Computed values

Task: estimate the HSE06-D3(BJ)//r2SCAN+rVV10 with a CCSD(T) cluster correction result for the etch step (*O)3SiBr + HCl(g) → (*O)2SiBrCl + *OH (HCl breaking the Si-O back bond) on SiO2(101) surface in the α-cristobalite phase with a silanol number of 4.9 OH/nm² (single silanols) (1.63 nm² cell) (remark: r2SCAN+rVV10 missed its lab check on barriers).
Answer: activation barrier (from the adsorbed state) 2.01 eV

Task: estimate the RPBE//r2SCAN+rVV10 result for the reaction N-H* + B(OEt)3 → N-B(OEt)2* + EtOH (first ligand exchange) on β-Si3N4(0001) with respective NH2 and NH surface densities of 6.0 and 6.0 nm⁻² (1.50 nm² cell) (remark: r2SCAN+rVV10 missed its lab check on barriers).
Answer: activation barrier (from the adsorbed state) 1.58 eV, transition-state energy (relative to the separated reactants) 1.99 eV, reverse barrier (from the adsorbed products) 1.10 eV and overall barrier (largest rise from any state to a later one, desorption included) 1.99 eV

Task: estimate the HSE06-D3(BJ)//r2SCAN+rVV10 with a ωB97M-V cluster correction result for the etch step (*Si)2(*SiH)Si• + CH3F(g) → (*Si)2(*SiH)SiF + CH3(g) (the dangling bond taking F from CH3F) on (2×1) Si(100) with one hydrogen atom chemisorbed on each atom of the surface dimers (1.18 nm² cell) (remark: r2SCAN+rVV10 missed its lab check on barriers; semilocal DFT tends to lower or remove radicals' barriers).
Answer: activation barrier (from the adsorbed state) 1.02 eV, transition-state energy (relative to the separated reactants) 0.82 eV, reverse barrier (from the adsorbed products) 1.90 eV and overall barrier (largest rise from any state to a later one, desorption included) 1.02 eV

Task: estimate the r2SCAN+rVV10 result for the reaction Hf-O + H2 → Hf-H + H-O of one molecule with one Hf-O bond in amorphous HfAl2O5 (at one 2 Å bond picked as typical, with the attacked Hf bonded to 7 O, and the leaving O to 1 Al and 2 Hf at angles of 103° and 121° to the bond) (remark: barely checked against measurements; a learned potential made the glass; probably about 0.2 eV too low, to judge by coupled cluster on molecules; the search is unsure in glasses with a metal; includes the molecule's move from another atom, where it may react more easily; the attacked bond doesn't fully break).
Answer: activation barrier (from the molecule's lowest state beside the bond) 1.45 eV

Task: estimate the HSE06-D3(BJ)//r2SCAN+rVV10 result for the reaction Si(SiH3)4(g) → Si(SiH3)3* + SiH3* (dissociative adsorption) at two bonded surface atoms (bare Ge and bare Ge) on H-terminated Ge(110) except at the reaction site (1.36 nm² cell) (remark: r2SCAN+rVV10 missed its lab check on barriers).
Answer: activation barrier (from the adsorbed state) 0.98 eV, transition-state energy (relative to the separated reactants) 0.13 eV, reverse barrier 2.34 eV and overall barrier (largest rise from any state to a later one) 0.98 eV

Task: estimate the RPBE//r2SCAN+rVV10 result for the etch step *OH + *OH → *O + H2O(g) (H2O forming from OH and a neighbouring OH; once the site has reacted with 2 HBr) on bare anatase TiO2(101) (1.16 nm² cell) (remark: not checked against measurements; the initial surface may have a lower form).
Answer: activation barrier 0.85 eV and reverse barrier (from the adsorbed products) 0.47 eV

Q: What does r2SCAN+rVV10 give for the reaction In(CH3)2* → InCH3* + CH3* (decomposition of an adsorbed fragment; the group's CH3 moves to a surface In atom that is bonded to its site, and its In atom bonds to a surface In atom that is bonded to its site) at two bonded surface atoms (In-CH3 and P-In(CH3)2) on otherwise bare InP(110) (1.47 nm² cell) (remark: this method missed its lab check on barriers; the surface rearranged as it relaxed)?
A: The activation barrier (from the start of the path) is 0.60 eV and the reverse barrier is 0.52 eV.

Task: estimate the RPBE//r2SCAN+rVV10 result for the reaction N2H4 → NHNH2* + H* (dissociative adsorption) on bare monoclinic WO3(001) (1.08 nm² cell) (remark: r2SCAN+rVV10 missed its lab check on barriers; charge probably enters the slab's conduction band, so it's sensitive to the k-mesh and method).
Answer: activation barrier (from the adsorbed state) 1.03 eV, transition-state energy (relative to the separated reactants) 0.44 eV, reverse barrier -0.03 eV and overall barrier (largest rise from any state to a later one) 1.07 eV

Q: What does r2SCAN+rVV10 give for the ligand transfer F* + NbCl5 → Cl* + NbFCl4, which hands Cl to a top Zn atom (originally bonded to 5 F) on ZnF2 (110) (1.65 nm² cell) (remark: this method missed its lab check on barriers; a higher saddle may lie on the way; a lower path may exist; the saddle may be that of another motion)?
A: The activation barrier (from the adsorbed state) is 0.68 eV, the transition-state energy (relative to the separated reactants) is -1.06 eV and the reverse barrier (from the adsorbed products) is 0.76 eV.

Q: What does RPBE//r2SCAN+rVV10 give for the etch step CCl4(g) → CCl3 (near the surface, with no covalent bond to it) + Cl (on 1 Ga) (CCl4 breaking its C-Cl bond) on clean GaP(110) surface (1.25 nm² cell) (remark: not checked against measurements)?
A: The activation barrier (from the adsorbed state) is 0.62 eV, the transition-state energy (relative to the separated reactants) is 0.90 eV, the reverse barrier is 0.15 eV and the overall barrier (largest rise from any state to a later one) is 0.90 eV.

Task: estimate the r2SCAN+rVV10 result for the reaction Si-O + HF → Si-F + H-O of one molecule with one Si-O bond in CaMgSi2O6 in the amorphous state (at the bond with the lowest transition state found) (remark: barely checked against measurements; a learned potential made the glass; probably about 0.2 eV too low, to judge by coupled cluster on molecules; the search is unsure in glasses with a metal; the molecule may have easier ways to react; the attacked bond doesn't fully break; includes the molecule's move from another atom, where it may react more easily).
Answer: activation barrier (from the molecule's lowest state beside the bond) 0.10 eV

Q: What does rev-vdW-DF2//r2SCAN+rVV10 give for the reaction Si2H6(g) → SiH3* + SiH3* (dissociative adsorption) at the two atoms of one dimer (bare As and bare As) on clean InAs(001)-β2(2×4) (the dimer is a top one, 2.96 nm² cell) (remark: r2SCAN+rVV10 missed its lab check on barriers)?
A: The activation barrier (from the adsorbed state) is 1.58 eV, the transition-state energy (relative to the separated reactants) is 1.23 eV, the reverse barrier is 1.05 eV and the overall barrier (largest rise from any state to a later one) is 1.58 eV.

Task: estimate the RPBE//r2SCAN+rVV10 result for the reaction Cl* + SiMe3* → SiMe3Cl (ligand's removal by a reducing agent's fragment; following SiMe3Cl → SiMe3* + Cl*; the grafted Si is bonded to three Ta of the surface) on bare Ta(110) facet (1.23 nm² cell) (remark: not checked against measurements).
Answer: activation barrier 1.69 eV and overall barrier (largest rise from any state to a later one, desorption included) 1.69 eV

Q: What does HSE06-D3(BJ)//r2SCAN+rVV10 with a ωB97M-V cluster correction give for the etch step (*Ge)(*Si)(*SiH)GeH + H2O(g) → (*Si)(*SiH)GeH(OH) + *GeH (H2O breaking the Ge-Ge back bond) on (2×1)-reconstructed Si0.5Ge0.5(100) surface with each dimer atom terminated by one hydrogen atom (at the Ge that starts bonded to H at 1.54, Si at 2.40, Si at 2.46 and Ge at 2.44 Å, whose 2.44 Å bond breaks, 1.22 nm² cell) (remark: r2SCAN+rVV10 missed its lab check on barriers; one random arrangement of the alloy)?
A: The activation barrier (from the adsorbed state) is 1.97 eV, the transition-state energy (relative to the separated reactants) is 1.72 eV, the reverse barrier is 0.86 eV and the overall barrier (largest rise from any state to a later one) is 1.97 eV.

Task: estimate the rev-vdW-DF2//r2SCAN+rVV10 result for the reaction 2 N (adatoms) → N2(g) (desorption of a group V dimer) at two adatoms in neighbouring hollows (bare N and bare N) on clean GaN(0001) with N adatoms, strained by −1.5% in its plane (not counting the cost of moving one adatom there from the 2×2 pattern, 1.02 nm² cell) (remark: not checked against measurements; a spin crossing wasn't calculated; a structure isn't fully relaxed; its electronic state is in doubt; the forward barrier counts from a state in which a bond has already changed; the path was followed in a higher electronic state).
Answer: activation barrier (from an intermediate) 2.74 eV

Task: estimate the HSE06-D3(BJ)//r2SCAN+rVV10 result for the ligand transfer F* + AlCl2(CH3) → Cl* + AlFCl(CH3), which hands Cl to a top Al atom (originally bonded to 2 O and 2 F) on amorphous Al2O3 film surface carrying 7.2 fluorine atoms per nm² (1.11 nm² cell) (remark: r2SCAN+rVV10 missed its lab check on barriers; a higher saddle may lie on the way; one patch of a glass that a learned potential made; the surface is metastable, as it has a lower form).
Answer: activation barrier (from the adsorbed state) 0.70 eV, transition-state energy (relative to the separated reactants) -1.30 eV, reverse barrier (from the adsorbed products) 0.22 eV and overall barrier (largest rise from any state to a later one, desorption included) 1.96 eV

Q: What does RPBE//r2SCAN+rVV10 give for the etch step *OH + *OH → *O + H2O(g) (H2O forming from OH and a neighbouring OH; once the site has reacted with 2 HF) on bare β-Ga2O3(010) (1.37 nm² cell) (remark: not checked against measurements; a higher saddle may lie on the way; the initial surface may have a lower form; the saddle covers only a later part of the step; the surface is metastable, as it has a lower form)?
A: The activation barrier is 1.65 eV.

Q: What does HSE06-D3(BJ)//r2SCAN+rVV10 with a CCSD(T) cluster correction give for the reaction Si-H* + ZnEt2 → Si-ZnEt* + C2H6 (ligand exchange on a hydrogen-ended surface) on 4H-SiC(0001) fully terminated by H on the top-layer Si atoms, one per atom (0.98 nm² cell) (remark: not checked against measurements; on the hexagonally stacked one of this polytype's two terraces)?
A: The activation barrier (from the adsorbed state) is 1.94 eV, the transition-state energy (relative to the separated reactants) is 1.41 eV, the reverse barrier (from the adsorbed products) is 2.55 eV and the overall barrier (largest rise from any state to a later one, desorption included) is 1.94 eV.

Task: estimate the r2SCAN+rVV10 result for the etch step SOCl2(g) → Cl (on 2 In) + SOCl (on 1 In and 1 O), with the surface's In-O parted (SOCl2 breaking its S-Cl bond) on bare C-type (bixbyite) In2O3(111) (1.78 nm² cell) (remark: not checked against measurements).
Answer: activation barrier (from the adsorbed state) 0.19 eV, transition-state energy (relative to the separated reactants) -0.87 eV and reverse barrier 2.08 eV

Task: estimate the PBE0-D3(BJ) on r2SCAN+rVV10 geometries result for the reaction Al-O + NH3 → Al-NH2 + H-O of one molecule with one Al-O bond in amorphous Al2SiO5 (at one 1.8 Å bond picked as typical, with the attacked Al bonded to 4 O, and the leaving O to 3 Al at angles of 123° and 127° to the bond) (remark: barely checked against measurements; a learned potential made the glass; other bonds change too; probably about 0.2 eV too low, to judge by coupled cluster on molecules; the search is unsure in glasses with a metal; includes the molecule's move from another atom, where it may react more easily; the attacked bond doesn't fully break).
Answer: activation barrier (from the molecule's lowest state beside the bond) 0.88 eV

Task: estimate the RPBE//r2SCAN+rVV10 result for the reaction Fe(CO)5 → Fe(CO)4* + CO (neutral ligand's displacement) on hydroxylated m-HfO2(-111) with 2.3 terminal and 2.3 bridging OH groups per nm² (1.31 nm² cell) (remark: not checked against measurements).
Answer: activation barrier (from the adsorbed state) 1.51 eV, transition-state energy (relative to the separated reactants) 2.03 eV, reverse barrier (from the adsorbed products) 0.11 eV and overall barrier (largest rise from any state to a later one, desorption included) 2.03 eV

Task: estimate the rev-vdW-DF2 on r2SCAN+rVV10 geometries result for the reaction Si-O + HBr → Si-Br + H-O of one molecule with one Si-O bond in amorphous silicon oxycarbide with 9% C and no H (modelled as Si42C10O64) (at the bond with the lowest transition state found) (remark: barely checked against measurements; the glass is a bond-switching model; probably about 0.2 eV too low, to judge by coupled cluster on molecules).
Answer: activation barrier (from the molecule's lowest state beside the bond) 0.49 eV

Q: What does RPBE//r2SCAN+rVV10 give for the reaction H* + H* → H2(g) (recombinative desorption) at facing atoms of two dimer rows (Ge-H and Sn-H) on H-covered Ge(001)-2×1 (2.56 nm² cell) (remark: r2SCAN+rVV10 missed its lab check on barriers)?
A: The activation barrier is 1.40 eV and the reverse barrier (from the adsorbed products) is 0.35 eV.

Q: What does rev-vdW-DF2//r2SCAN+rVV10 give for the ligand transfer F* + Hacac → acac* + HF, which hands acac to a top Li atom (originally bonded to 5 F) on LiF (100) (1.18 nm² cell) (remark: r2SCAN+rVV10 missed its lab check on barriers; a higher saddle may lie on the way; a lower path may exist; the barrier may be largely the molecule's release from another site; the saddle may be that of another motion)?
A: The activation barrier (from the adsorbed state) is 2.03 eV and the transition-state energy (relative to the separated reactants) is 1.52 eV.